{"compound": "Ru diffusion along the Σ5 (310)[001] symmetric tilt grain boundary in bcc Mo", "method": "RPBE", "remark": "the same calculation in r2SCAN missed its lab check", "energy of the substitutional Ru above the most stable state of Ru there [eV]": 0.00, "energy of the Ru interstitial or interstitialcy above the most stable state of Ru there [eV]": 1.44}
{"compound": "diffusive transport of ruthenium along the Σ3[1-10](111) symmetric tilt GB in iridium (fcc)", "method": "RPBE", "remark": "the same calculation in r2SCAN missed its lab check", "energy of the substitutional Ru above the most stable state of Ru there [eV]": 0.00, "energy of the pair of substitutional Ru and a vacancy on Ir sites above the most stable state of Ru there [eV]": 1.28}
{"compound": "Ru diffusion along the coincidence interface of Cu(111) with bcc Ta(110)", "system": "matched at 14:10 surface cells, rotated by 10.2°, Ta strained by 3.1% and -2.7%", "method": "GGA-PBEsol", "remark": "the same calculation in r2SCAN missed its lab check; an idealized interface", "energy of the substitutional Ru above the most stable state of Ru there [eV]": 0.00}